Calculated properties

Compound & Case & Theory & Remark & (0/-1) charge transition level above the a-In$_{2}$O$_{3}$ VBM [eV] & (0/-2) charge transition level above the a-In$_{2}$O$_{3}$ VBM [eV] & (-1/-2) charge transition level above the a-In$_{2}$O$_{3}$ VBM [eV] \\
\hline
interstitial O near the interface of amorphous HfO2 on amorphous In2O3 & 2.3 Å into the amorphous In2O3 from interface 2, bonded to 1 In + 1 O at charge +2, bonded to 3 In at charge -2 & r2SCAN & one site in one model; one charge is only metastable; the glass itself may hold the carrier; the defect moves or rebonds away from this site; not converged with the cell's size; its depth differs with its charge; the same calculation in HSE06 missed its lab check & 1.31 & 1.23 & 1.14 \\